{"compound": "ZrNbGa2Al4", "space_group": "#99", "method": "r²SCAN+rVV10", "interfacial adhesion work W_adh with Al(001) at the r²SCAN+rVV10 level [J/m2]": 3.69}
{"compound": "YGa2", "space_group": "#131", "system": "partner: Al(001)", "method": "r²SCAN+rVV10", "interfacial adhesion work W_adh with Al(001) at the r²SCAN+rVV10 level [J/m2]": 1.93}